Relaxed structures from a DFT study of interstitial Li at the C core of the basal 90° Shockley partial in SiC (P63mc)

They can include metastable forms and reference structures, such as a clean host or a free molecule. Learned potentials proposed many of the starting structures, and made any amorphous part.

The defect in the dipole's cell (C448LiSi448, charge -2, net moment 1 μB), relaxed in r2SCAN:
897
Lattice="19.5527 -20.1928 -1.5565 17.7566 20.1928 1.5522 0 0 12.3107" pbc="T T T"
Si 8.961 -2.39 -0.169
C 8.884 -5.511 -0.054
C 17.569 -17.966 -0.011
Si 19.361 -17.343 -0.004
C 19.451 -15.449 -0.007
Si 15.94 -14.795 -0.008
Si 21.24 -14.828 -0.007
C 15.972 -12.903 -0.009
C 21.284 -12.923 -0.009
Si 14.208 -12.273 -0.01
Si 19.513 -12.29 -0.009
Si 24.853 -12.317 -0.015
C 14.203 -10.398 -0.011
C 19.519 -10.396 -0.01
C 24.864 -10.403 -0.012
Si 12.428 -9.784 -0.011
Si 17.741 -9.765 -0.011
Si 23.082 -9.76 -0.011
Si 28.43 -9.768 -0.014
C 12.407 -7.909 -0.014
C 17.719 -7.873 -0.012
C 23.075 -7.848 -0.01
C 28.438 -7.838 -0.008
Si 8.88 -7.357 -0.029
Si 14.168 -7.276 -0.012
Si 19.489 -7.242 -0.011
Si 24.856 -7.203 -0.009
Si 30.229 -7.212 -0.016
C 14.127 -5.4 -0.011
C 19.439 -5.353 -0.013
C 24.829 -5.291 -0.004
C 30.255 -5.295 -0.019
Si 10.637 -4.882 -0.014
Si 5.392 -4.819 -0.013
Si 15.873 -4.745 -0.011
Si 21.204 -4.709 -0.013
Si 32.073 -4.693 -0.009
Si 26.618 -4.623 0.03
C 10.644 -3.052 -0.007
C 5.459 -2.936 -0.01
C 15.778 -2.855 -0.008
C 21.096 -2.814 -0.017
C 32.153 -2.788 -0.014
Si 3.762 -2.241 0.017
Si 13.99 -2.248 -0.006
Si 19.279 -2.199 -0.016
Si 24.648 -2.119 0.01
Si 30.368 -2.11 -0.027
C 13.804 -0.361 0.006
C 19.089 -0.313 -0.021
C 35.989 -0.307 -0.005
C 26.565 -2.689 0.089
C 4.022 -0.35 0.081
Si 5.904 0.241 0.146
Si 11.998 0.23 0.053
Si 27.172 0.536 0.369
Si 9.393 0.214 1.196
C 8.03 -3.052 1.355
Si 25.085 0.532 1.402
C 8.972 2.092 1.429
C 20.22 -17.983 1.537
Si 22.028 -17.368 1.542
C 22.115 -15.469 1.535
C 16.804 -15.432 1.53
Si 23.916 -14.858 1.53
Si 18.582 -14.812 1.53
C 13.327 -12.88 1.53
C 18.624 -12.913 1.53
C 23.954 -12.944 1.526
Si 16.858 -12.282 1.529
Si 22.179 -12.3 1.529
C 11.548 -10.406 1.53
C 16.859 -10.397 1.528
C 22.19 -10.397 1.528
C 27.538 -10.416 1.525
Si 9.772 -9.804 1.529
Si 15.083 -9.773 1.528
Si 20.408 -9.764 1.529
Si 25.758 -9.762 1.527
C 9.761 -7.94 1.519
C 15.061 -7.891 1.525
C 20.39 -7.864 1.528
C 25.759 -7.838 1.53
Si 11.524 -7.313 1.533
Si 16.824 -7.256 1.527
Si 22.167 -7.229 1.528
Si 27.546 -7.194 1.535
C 6.239 -5.469 1.523
C 11.501 -5.45 1.538
C 16.776 -5.372 1.526
C 22.12 -5.334 1.529
C 27.553 -5.274 1.547
Si 8.01 -4.895 1.461
Si 13.239 -4.779 1.53
Si 18.531 -4.728 1.526
Si 23.894 -4.679 1.532
Si 29.38 -4.66 1.534
C 2.859 -2.879 1.544
C 13.17 -2.89 1.538
C 18.429 -2.836 1.524
C 23.781 -2.785 1.533
C 29.448 -2.764 1.534
Si 6.336 -2.365 1.529
Si 11.396 -2.303 1.522
Si 16.632 -2.216 1.526
Si 21.946 -2.178 1.528
Si 33.106 -2.176 1.53
C 1.307 -0.32 1.549
C 16.465 -0.329 1.517
C 21.706 -0.295 1.525
C 33.349 -0.286 1.503
Si 14.67 0.294 1.521
Si 19.909 0.326 1.531
Si 35.146 0.336 1.526
Si 29.924 0.396 1.527
C 14.415 2.187 1.525
C 19.734 2.219 1.535
C 24.913 2.384 1.549
Si 10.774 2.752 1.514
Si 16.175 2.827 1.531
Si 21.476 2.863 1.536
Si 31.855 2.893 1.544
C 5.242 4.697 1.541
C 10.692 4.656 1.527
C 16.08 4.718 1.536
C 21.402 4.748 1.543
C 31.921 4.781 1.546
Si 7.053 5.297 1.519
Si 12.473 5.313 1.535
Si 17.846 5.356 1.538
Si 28.429 5.457 1.549
C 7.077 7.223 1.531
C 12.445 7.224 1.538
C 17.802 7.251 1.542
C 23.121 7.281 1.549
C 28.428 7.324 1.545
Si 10.652 7.845 1.538
Si 16.015 7.868 1.541
Si 21.343 7.885 1.545
C 10.655 9.766 1.543
C 16.005 9.762 1.543
C 21.326 9.761 1.545
C 26.643 9.775 1.543
Si 14.225 10.397 1.544
Si 19.554 10.393 1.545
Si 24.866 10.38 1.544
C 24.861 12.246 1.541
C 14.245 12.303 1.547
C 19.563 12.282 1.547
Si 16.032 12.925 1.548
Si 21.339 12.894 1.546
C 21.373 14.773 1.549
Si 27.658 -2.095 1.607
C 11.192 -0.401 1.597
Si 3.107 0.303 1.565
C 3.336 2.193 1.554
C 30.081 2.288 1.559
Si 5.167 2.796 1.551
Si 26.665 2.99 1.602
C 26.668 4.846 1.574
Si 23.152 5.402 1.551
Si 26.653 7.915 1.551
C 16.083 14.818 1.552
Si 17.877 15.446 1.553
C 17.983 17.34 1.559
Si 16.238 17.993 1.555
C 28.153 -0.242 1.738
C 6.727 -0.532 1.766
C 8.247 -0.551 2.487
Si 8.721 -2.439 2.918
C 8.867 -5.473 3.032
Si 24.687 -2.122 3.043
C 13.889 -0.354 3.044
C 30.813 -0.253 3.016
C 24.417 -0.239 2.999
Si 22.563 0.357 3.046
Si 7.935 2.692 2.993
C 7.953 4.625 3.034
C 17.566 -17.966 3.069
Si 19.357 -17.345 3.072
C 19.449 -15.449 3.071
Si 15.949 -14.784 3.069
Si 21.239 -14.827 3.072
C 15.978 -12.896 3.069
C 21.283 -12.922 3.068
Si 14.21 -12.275 3.07
Si 19.512 -12.29 3.069
Si 24.855 -12.321 3.062
C 14.205 -10.4 3.068
C 19.519 -10.396 3.068
C 24.865 -10.405 3.066
Si 12.43 -9.787 3.068
Si 17.741 -9.766 3.067
Si 23.083 -9.762 3.067
Si 28.43 -9.768 3.066
C 12.414 -7.916 3.065
C 17.719 -7.874 3.067
C 23.075 -7.849 3.068
C 28.438 -7.838 3.074
Si 8.878 -7.333 3.053
Si 14.172 -7.278 3.063
Si 19.488 -7.243 3.067
Si 24.857 -7.205 3.068
Si 30.23 -7.212 3.076
C 14.136 -5.405 3.06
C 19.437 -5.354 3.067
C 24.831 -5.294 3.068
C 30.257 -5.296 3.085
Si 5.39 -4.825 3.072
Si 10.607 -4.804 3.061
Si 15.88 -4.746 3.065
Si 21.202 -4.711 3.067
Si 32.08 -4.702 3.076
Si 26.62 -4.625 3.076
C 5.459 -2.952 3.074
C 10.542 -2.899 3.058
C 15.796 -2.857 3.064
C 21.089 -2.819 3.066
C 32.173 -2.808 3.081
C 26.572 -2.693 3.079
Si 3.752 -2.251 3.081
Si 14.014 -2.24 3.07
Si 19.274 -2.201 3.068
Si 30.406 -2.114 3.071
C 3.911 -0.356 3.093
C 19.068 -0.317 3.064
C 35.981 -0.305 3.078
Si 5.694 0.241 3.12
Si 0.483 0.32 3.099
Si 12.104 0.26 3.114
Si 17.271 0.309 3.071
Si 32.555 0.361 3.053
C 6.049 2.126 3.068
C 11.721 2.139 3.057
C 17.082 2.204 3.072
C 22.359 2.245 3.078
C 32.705 2.254 3.078
C 27.525 2.375 3.148
Si 13.486 2.803 3.072
Si 18.833 2.841 3.073
Si 24.075 2.928 3.1
Si 34.481 2.871 3.081
Si 29.277 2.996 3.093
C 13.396 4.695 3.073
C 18.748 4.729 3.077
C 24.034 4.8 3.1
C 29.301 4.851 3.084
Si 9.759 5.261 3.067
Si 15.168 5.34 3.078
Si 20.506 5.371 3.081
Si 25.787 5.443 3.108
Si 31.073 5.437 3.084
C 9.758 7.198 3.075
C 15.127 7.241 3.08
C 20.465 7.26 3.083
C 25.772 7.31 3.094
Si 7.977 7.852 3.073
Si 13.333 7.854 3.081
Si 18.685 7.876 3.082
Si 23.996 7.902 3.088
Si 29.313 7.922 3.085
C 13.33 9.762 3.083
C 18.669 9.762 3.083
C 23.981 9.768 3.084
Si 11.549 10.412 3.082
Si 16.895 10.396 3.083
Si 22.208 10.386 3.084
C 11.563 12.336 3.086
C 16.911 12.293 3.086
C 22.208 12.263 3.085
Si 13.36 12.946 3.085
Si 18.691 12.914 3.087
Si 23.981 12.861 3.079
C 13.403 14.845 3.087
C 18.738 14.801 3.09
Si 20.522 15.423 3.089
Si 15.211 15.463 3.09
C 15.314 17.36 3.092
Si 18.886 17.978 3.097
Li 10.038 -0.658 3.36
Si 27.877 0.562 3.443
C 8.003 -3.018 4.521
Si 8.175 0.212 4.486
Si 29.964 0.538 4.473
C 8.777 2.059 4.533
C 20.22 -17.981 4.612
Si 22.03 -17.365 4.618
C 22.115 -15.468 4.608
C 16.802 -15.434 4.609
Si 23.917 -14.86 4.603
Si 18.583 -14.811 4.611
C 13.324 -12.887 4.609
C 18.624 -12.913 4.608
C 23.954 -12.944 4.601
Si 16.858 -12.281 4.609
Si 22.179 -12.301 4.606
C 11.549 -10.406 4.606
C 16.858 -10.396 4.607
C 22.19 -10.398 4.606
C 27.537 -10.418 4.601
Si 9.773 -9.802 4.603
Si 15.083 -9.77 4.606
Si 20.408 -9.764 4.606
Si 25.759 -9.761 4.604
C 9.762 -7.938 4.59
C 15.06 -7.887 4.605
C 20.392 -7.862 4.606
C 25.759 -7.836 4.608
Si 11.522 -7.301 4.595
Si 16.823 -7.254 4.606
Si 22.169 -7.226 4.606
Si 27.542 -7.185 4.613
C 6.237 -5.47 4.606
C 11.5 -5.433 4.587
C 16.774 -5.371 4.606
C 22.127 -5.328 4.606
C 27.532 -5.251 4.625
Si 7.997 -4.867 4.575
Si 13.252 -4.784 4.599
Si 18.529 -4.727 4.607
Si 23.904 -4.673 4.606
Si 29.335 -4.611 4.61
C 2.871 -2.871 4.629
C 13.201 -2.923 4.597
C 18.424 -2.836 4.608
C 23.814 -2.769 4.597
C 29.333 -2.637 4.606
Si 6.322 -2.299 4.615
Si 11.449 -2.273 4.62
Si 16.624 -2.217 4.611
Si 21.957 -2.175 4.6
Si 33.117 -2.176 4.611
C 11.442 -0.466 4.594
C 6.423 -0.41 4.646
C 1.336 -0.322 4.645
C 16.443 -0.332 4.617
C 21.704 -0.295 4.576
C 33.348 -0.285 4.609
Si 14.634 0.282 4.628
Si 19.905 0.325 4.596
Si 35.146 0.338 4.622
Si 25.123 0.385 4.599
C 3.356 2.181 4.64
C 14.411 2.181 4.613
C 19.728 2.218 4.611
C 24.96 2.284 4.631
C 30.139 2.389 4.621
Si 10.697 2.63 4.59
Si 5.195 2.766 4.64
Si 16.17 2.821 4.614
Si 21.468 2.863 4.614
Si 31.89 2.937 4.62
C 10.656 4.595 4.603
C 5.252 4.677 4.623
C 16.08 4.713 4.615
C 21.398 4.749 4.619
C 26.665 4.834 4.65
C 31.939 4.809 4.621
Si 7.062 5.278 4.596
Si 12.452 5.282 4.611
Si 17.845 5.354 4.617
Si 23.145 5.414 4.627
Si 28.43 5.448 4.633
C 7.08 7.212 4.608
C 12.435 7.208 4.616
C 17.802 7.249 4.62
C 23.116 7.289 4.626
C 28.428 7.318 4.625
Si 10.651 7.843 4.614
Si 16.015 7.868 4.62
Si 21.34 7.887 4.623
Si 26.654 7.916 4.629
C 10.655 9.765 4.619
C 16.005 9.762 4.622
C 21.324 9.763 4.623
C 26.643 9.776 4.621
Si 14.226 10.399 4.621
Si 19.553 10.393 4.623
Si 24.867 10.385 4.621
C 14.245 12.306 4.624
C 19.562 12.281 4.625
C 24.862 12.254 4.618
Si 16.033 12.927 4.625
Si 21.337 12.893 4.625
C 16.084 14.819 4.628
C 21.371 14.771 4.627
Si 17.879 15.448 4.631
C 17.985 17.344 4.638
Si 16.237 17.994 4.634
Si 27.381 -2.068 4.673
Si 3.158 0.29 4.673
Si 26.671 2.972 4.674
C 26.895 -0.236 4.798
C 8.848 -0.571 5.902
Si 8.859 -2.346 6.041
C 17.57 -17.966 6.144
C 19.451 -15.449 6.148
Si 15.94 -14.795 6.147
Si 21.24 -14.83 6.148
C 15.971 -12.902 6.146
C 21.284 -12.924 6.146
Si 14.207 -12.272 6.146
Si 19.513 -12.29 6.146
Si 24.853 -12.317 6.139
C 14.202 -10.397 6.144
C 19.52 -10.396 6.145
C 24.864 -10.403 6.143
Si 12.427 -9.781 6.143
Si 17.742 -9.765 6.145
Si 23.083 -9.76 6.144
Si 28.43 -9.769 6.141
C 12.407 -7.906 6.138
C 17.719 -7.872 6.145
C 23.075 -7.848 6.145
C 28.438 -7.838 6.147
Si 8.88 -7.341 6.127
Si 14.168 -7.274 6.144
Si 19.489 -7.242 6.145
Si 24.856 -7.203 6.147
Si 30.229 -7.212 6.139
C 8.88 -5.493 6.105
C 14.128 -5.402 6.146
C 19.438 -5.352 6.145
C 30.255 -5.295 6.136
Si 5.394 -4.815 6.148
Si 10.626 -4.825 6.129
Si 15.872 -4.744 6.145
Si 21.203 -4.709 6.144
Si 32.074 -4.693 6.146
C 10.604 -2.976 6.122
C 15.781 -2.855 6.149
C 21.094 -2.813 6.141
C 32.154 -2.788 6.141
Si 13.991 -2.24 6.147
Si 19.274 -2.199 6.146
Si 30.368 -2.11 6.128
C 19.075 -0.314 6.148
C 24.239 -0.264 6.102
C 30.633 -0.219 6.081
Si 11.974 0.223 6.144
Si 22.498 0.348 6.126
Si 32.489 0.372 6.128
C 11.692 2.124 6.14
C 22.351 2.244 6.148
Si 7.95 2.707 6.122
Si 13.464 2.783 6.145
C 7.955 4.637 6.136
Si 9.76 5.264 6.141
Si 7.978 7.851 6.149
Si 19.363 -17.343 6.152
C 24.829 -5.29 6.151
Si 26.618 -4.623 6.185
C 5.465 -2.932 6.158
C 26.564 -2.689 6.245
Si 3.767 -2.239 6.18
Si 24.647 -2.119 6.166
C 4.016 -0.352 6.24
C 13.817 -0.358 6.183
C 35.996 -0.308 6.154
Si 0.482 0.321 6.172
Si 17.261 0.308 6.161
C 6.093 2.123 6.197
C 17.078 2.202 6.156
C 32.693 2.255 6.157
C 27.516 2.353 6.226
Si 18.832 2.838 6.154
Si 24.07 2.932 6.153
Si 29.271 2.948 6.176
Si 34.475 2.865 6.16
C 13.386 4.683 6.15
C 18.747 4.727 6.157
C 24.032 4.802 6.159
C 29.294 4.821 6.17
Si 15.161 5.333 6.152
Si 20.505 5.37 6.159
Si 25.787 5.442 6.182
Si 31.065 5.424 6.162
C 9.759 7.2 6.15
C 15.125 7.236 6.156
C 20.465 7.259 6.161
C 25.771 7.31 6.169
Si 13.332 7.851 6.154
Si 18.684 7.875 6.16
Si 23.995 7.902 6.165
Si 29.313 7.923 6.162
C 13.331 9.759 6.158
C 18.669 9.761 6.162
C 23.982 9.769 6.161
Si 11.551 10.407 6.159
Si 16.895 10.396 6.161
Si 22.208 10.387 6.161
C 11.569 12.325 6.163
C 16.911 12.293 6.164
C 22.208 12.264 6.162
Si 13.362 12.943 6.165
Si 18.691 12.915 6.165
Si 23.982 12.863 6.159
C 13.409 14.842 6.169
C 18.74 14.804 6.168
Si 20.525 15.427 6.17
Si 15.214 15.463 6.169
C 15.321 17.359 6.173
Si 18.895 17.978 6.181
Si 5.919 0.216 6.301
Si 27.172 0.536 6.524
Si 9.318 0.196 7.428
Si 8.011 -4.893 7.641
C 8.035 -3.075 7.58
Si 25.086 0.532 7.556
C 8.96 2.105 7.612
C 20.22 -17.982 7.693
Si 22.029 -17.367 7.697
C 22.115 -15.468 7.69
C 16.804 -15.431 7.685
Si 23.917 -14.858 7.683
Si 18.582 -14.811 7.685
C 13.327 -12.88 7.685
C 18.624 -12.912 7.685
C 23.954 -12.943 7.68
Si 16.858 -12.281 7.684
Si 22.179 -12.3 7.684
C 11.548 -10.406 7.683
C 16.858 -10.396 7.683
C 22.19 -10.397 7.683
C 27.537 -10.414 7.68
Si 9.772 -9.803 7.682
Si 15.083 -9.772 7.683
Si 20.407 -9.764 7.684
Si 25.758 -9.76 7.682
C 9.76 -7.939 7.672
C 15.06 -7.89 7.681
C 20.39 -7.863 7.684
C 25.759 -7.837 7.685
Si 11.521 -7.305 7.678
Si 16.822 -7.254 7.683
Si 22.166 -7.229 7.684
Si 27.546 -7.194 7.69
C 6.238 -5.472 7.684
C 11.494 -5.441 7.676
C 16.772 -5.37 7.684
C 22.12 -5.334 7.685
C 27.554 -5.274 7.702
Si 13.231 -4.77 7.678
Si 18.527 -4.726 7.684
Si 23.893 -4.679 7.688
Si 29.38 -4.66 7.689
C 2.866 -2.878 7.709
C 13.151 -2.884 7.683
C 18.419 -2.834 7.685
C 23.781 -2.785 7.689
C 29.448 -2.764 7.689
Si 6.356 -2.368 7.71
Si 11.365 -2.279 7.666
Si 16.614 -2.214 7.689
Si 21.946 -2.177 7.685
Si 33.107 -2.176 7.685
C 11.133 -0.404 7.713
C 1.32 -0.32 7.715
C 16.415 -0.329 7.708
C 21.705 -0.294 7.682
C 33.35 -0.285 7.658
Si 3.13 0.298 7.734
Si 14.585 0.282 7.724
Si 19.907 0.326 7.69
Si 35.148 0.336 7.681
Si 29.923 0.396 7.682
C 3.342 2.189 7.715
C 14.391 2.178 7.698
C 19.733 2.219 7.691
C 30.081 2.288 7.714
C 24.914 2.384 7.704
Si 10.748 2.744 7.669
Si 5.175 2.782 7.71
Si 16.158 2.818 7.693
Si 21.475 2.863 7.691
Si 31.855 2.893 7.699
C 5.245 4.689 7.698
C 10.689 4.655 7.685
C 16.073 4.711 7.693
C 21.401 4.748 7.699
C 26.668 4.846 7.729
C 31.921 4.781 7.701
Si 7.054 5.299 7.672
Si 12.468 5.307 7.689
Si 17.841 5.352 7.695
Si 23.151 5.402 7.706
Si 28.429 5.458 7.704
C 7.077 7.224 7.686
C 12.444 7.221 7.694
C 17.799 7.248 7.697
C 23.12 7.281 7.704
C 28.428 7.324 7.7
Si 10.653 7.844 7.691
Si 16.012 7.865 7.696
Si 21.343 7.884 7.7
Si 26.653 7.917 7.705
C 10.655 9.765 7.697
C 16.004 9.76 7.699
C 21.326 9.761 7.7
C 26.643 9.778 7.697
Si 14.225 10.396 7.699
Si 19.554 10.393 7.7
Si 24.867 10.385 7.699
C 14.245 12.303 7.703
C 19.564 12.282 7.703
C 24.862 12.251 7.696
Si 16.033 12.926 7.704
Si 21.339 12.895 7.702
C 16.085 14.818 7.707
C 21.374 14.775 7.706
Si 17.88 15.446 7.709
C 17.988 17.341 7.716
Si 16.242 17.993 7.712
Si 27.658 -2.095 7.762
Si 26.666 2.99 7.756
C 28.153 -0.242 7.893
C 6.706 -0.539 7.966
C 8.247 -0.536 8.731
Si 8.784 -2.361 9.089
Si 7.938 2.716 9.147
C 17.565 -17.965 9.223
Si 19.355 -17.343 9.226
C 19.448 -15.448 9.226
Si 15.949 -14.784 9.224
Si 21.237 -14.825 9.226
C 15.978 -12.896 9.225
C 21.283 -12.921 9.223
Si 14.21 -12.275 9.225
Si 19.512 -12.29 9.224
Si 24.854 -12.317 9.217
C 14.204 -10.4 9.223
C 19.519 -10.396 9.223
C 24.865 -10.403 9.221
Si 12.43 -9.787 9.22
Si 17.74 -9.766 9.223
Si 23.083 -9.761 9.222
Si 28.429 -9.767 9.221
C 12.412 -7.916 9.213
C 17.718 -7.873 9.222
C 23.075 -7.849 9.223
C 28.438 -7.837 9.229
Si 8.879 -7.344 9.211
Si 14.168 -7.275 9.217
Si 19.488 -7.243 9.222
Si 24.857 -7.204 9.224
Si 30.23 -7.212 9.231
C 8.873 -5.493 9.194
C 14.126 -5.399 9.215
C 19.436 -5.353 9.223
C 24.832 -5.294 9.224
C 30.257 -5.296 9.24
Si 5.394 -4.824 9.232
Si 10.607 -4.82 9.205
Si 15.869 -4.742 9.22
Si 21.201 -4.71 9.223
Si 32.079 -4.702 9.231
Si 26.621 -4.625 9.231
C 10.56 -2.931 9.211
C 15.768 -2.85 9.224
C 21.087 -2.818 9.222
C 32.172 -2.808 9.235
C 26.573 -2.693 9.234
Si 3.764 -2.251 9.249
Si 13.97 -2.243 9.226
Si 19.27 -2.2 9.224
Si 24.689 -2.122 9.197
Si 30.406 -2.114 9.226
C 19.063 -0.315 9.222
C 30.813 -0.253 9.171
C 35.982 -0.305 9.234
C 24.42 -0.239 9.153
Si 17.263 0.311 9.23
Si 22.568 0.358 9.199
Si 32.554 0.361 9.208
C 6.058 2.125 9.24
C 11.667 2.121 9.239
C 17.081 2.205 9.228
C 22.362 2.245 9.232
C 32.704 2.255 9.233
Si 13.456 2.777 9.235
Si 18.833 2.842 9.227
Si 34.48 2.871 9.235
Si 29.277 2.996 9.248
C 7.95 4.641 9.194
C 13.38 4.679 9.231
C 18.747 4.729 9.232
C 29.301 4.851 9.239
Si 9.757 5.271 9.219
Si 15.158 5.331 9.233
Si 20.505 5.372 9.236
Si 31.073 5.437 9.239
C 9.758 7.203 9.231
C 15.123 7.235 9.235
C 20.465 7.26 9.238
C 25.772 7.311 9.248
Si 7.976 7.855 9.228
Si 13.332 7.854 9.235
Si 18.683 7.875 9.236
Si 23.996 7.903 9.242
Si 29.313 7.922 9.239
C 13.329 9.762 9.238
C 18.669 9.761 9.238
C 23.982 9.768 9.238
Si 11.549 10.412 9.237
Si 16.895 10.395 9.238
Si 22.208 10.386 9.239
C 11.563 12.336 9.241
C 16.911 12.293 9.242
C 22.207 12.262 9.24
Si 13.36 12.946 9.24
Si 18.691 12.915 9.243
Si 23.981 12.862 9.236
C 13.403 14.845 9.242
C 18.74 14.802 9.247
Si 20.525 15.424 9.248
Si 15.212 15.463 9.245
C 15.315 17.36 9.247
C 5.468 -2.951 9.251
C 3.946 -0.355 9.28
C 13.707 -0.363 9.279
Si 5.742 0.231 9.333
Si 11.817 0.219 9.303
Si 0.485 0.321 9.255
C 27.525 2.375 9.303
Si 24.077 2.929 9.254
C 24.035 4.8 9.255
Si 25.787 5.444 9.263
Si 18.893 17.978 9.257
Si 27.877 0.563 9.598
Si 8.308 0.205 10.493
Si 29.964 0.538 10.628
C 9.764 -7.95 10.747
Si 11.524 -7.316 10.747
C 11.5 -5.453 10.74
Si 8.01 -4.872 10.725
C 8.04 -3.015 10.679
C 21.711 -0.295 10.727
Si 19.915 0.327 10.745
C 8.788 2.077 10.681
C 20.216 -17.978 10.765
Si 22.024 -17.359 10.772
C 22.113 -15.463 10.763
C 16.802 -15.434 10.764
Si 23.914 -14.853 10.758
Si 18.582 -14.811 10.766
C 13.325 -12.888 10.764
C 18.624 -12.912 10.764
C 23.953 -12.94 10.756
Si 16.858 -12.281 10.764
Si 22.178 -12.299 10.761
C 11.551 -10.408 10.761
C 16.858 -10.395 10.762
C 22.189 -10.396 10.761
C 27.536 -10.415 10.757
Si 9.773 -9.809 10.758
Si 15.082 -9.77 10.761
Si 20.408 -9.763 10.761
Si 25.758 -9.76 10.76
C 15.058 -7.886 10.759
C 20.392 -7.862 10.761
C 25.758 -7.835 10.763
Si 16.821 -7.254 10.76
Si 22.169 -7.226 10.761
Si 27.542 -7.185 10.769
C 6.246 -5.47 10.763
C 16.77 -5.369 10.76
C 22.127 -5.328 10.761
C 27.532 -5.251 10.78
Si 13.242 -4.791 10.756
Si 18.526 -4.726 10.761
Si 23.905 -4.673 10.76
Si 29.335 -4.611 10.765
C 2.865 -2.872 10.785
C 13.176 -2.912 10.762
C 18.416 -2.834 10.761
C 23.816 -2.77 10.752
C 29.333 -2.637 10.761
Si 11.403 -2.36 10.775
Si 6.356 -2.304 10.782
Si 16.613 -2.215 10.762
Si 21.959 -2.175 10.753
Si 33.115 -2.175 10.766
Si 27.382 -2.068 10.828
C 1.336 -0.321 10.803
C 16.422 -0.329 10.765
C 33.346 -0.285 10.764
Si 3.155 0.296 10.83
Si 14.605 0.287 10.773
Si 35.143 0.339 10.776
Si 25.124 0.385 10.754
C 3.354 2.187 10.798
C 14.409 2.181 10.765
C 19.732 2.22 10.763
C 24.96 2.284 10.786
C 30.139 2.389 10.777
Si 10.683 2.676 10.751
Si 5.192 2.778 10.795
Si 16.171 2.823 10.766
Si 21.471 2.864 10.767
Si 31.89 2.936 10.775
Si 26.672 2.972 10.83
C 10.654 4.615 10.765
C 5.251 4.685 10.779
C 16.078 4.714 10.77
C 21.4 4.75 10.774
C 26.666 4.834 10.805
C 31.939 4.809 10.776
Si 7.059 5.289 10.751
Si 12.452 5.29 10.767
Si 17.845 5.354 10.771
Si 23.146 5.415 10.782
Si 28.43 5.448 10.788
C 7.079 7.219 10.765
C 12.435 7.211 10.771
C 17.801 7.25 10.775
C 23.117 7.289 10.78
C 28.428 7.317 10.78
Si 10.651 7.847 10.769
Si 16.014 7.867 10.773
Si 21.341 7.888 10.778
Si 26.654 7.915 10.784
C 10.655 9.767 10.775
C 16.004 9.762 10.776
C 21.324 9.763 10.778
C 26.643 9.774 10.774
Si 14.226 10.4 10.776
Si 19.554 10.393 10.778
Si 24.867 10.382 10.776
C 24.862 12.249 10.774
C 14.245 12.306 10.779
C 19.563 12.281 10.781
Si 16.032 12.927 10.78
Si 21.338 12.893 10.78
C 16.084 14.82 10.784
C 21.373 14.771 10.785
Si 17.878 15.448 10.786
C 17.984 17.344 10.793
Si 16.237 17.994 10.789
C 6.559 -0.409 10.884
C 11.019 -0.532 10.982
C 26.896 -0.236 10.954
C 9.475 -0.557 11.693
C 30.632 -0.219 12.236
C 24.241 -0.264 12.257
Si 0.472 0.324 12.323
Si 17.284 0.312 12.293
Si 22.5 0.348 12.28
Si 32.488 0.372 12.283
C 11.7 2.122 12.287
C 17.088 2.206 12.302
C 22.351 2.244 12.303
C 32.692 2.255 12.313
Si 7.947 2.719 12.262
Si 13.478 2.793 12.296
Si 18.838 2.841 12.305
Si 24.07 2.932 12.308
Si 29.271 2.948 12.332
Si 34.474 2.866 12.315
C 7.955 4.642 12.29
C 13.387 4.688 12.305
C 18.749 4.729 12.31
C 24.032 4.802 12.314
C 29.294 4.821 12.325
Si 9.758 5.275 12.301
Si 15.165 5.337 12.307
Si 20.507 5.371 12.313
Si 25.787 5.442 12.337
Si 31.065 5.423 12.317
C 9.759 7.205 12.307
C 15.125 7.239 12.312
C 20.466 7.26 12.316
C 25.772 7.309 12.325
Si 7.976 7.855 12.306
Si 13.333 7.854 12.309
Si 18.685 7.876 12.314
Si 23.996 7.901 12.32
Si 29.314 7.922 12.317
C 13.331 9.76 12.313
C 18.669 9.762 12.316
C 23.981 9.766 12.316
Si 11.551 10.408 12.315
Si 16.895 10.396 12.316
Si 22.208 10.386 12.316
C 11.569 12.326 12.319
C 16.911 12.293 12.319
C 22.21 12.264 12.318
Si 13.362 12.943 12.32
Si 18.691 12.915 12.32
Si 23.985 12.861 12.314
C 13.408 14.842 12.324
C 18.739 14.803 12.324
Si 20.524 15.426 12.325
Si 15.213 15.463 12.324
C 15.319 17.359 12.327
Si 18.892 17.978 12.336
C 6.088 2.138 12.353
C 27.516 2.353 12.381
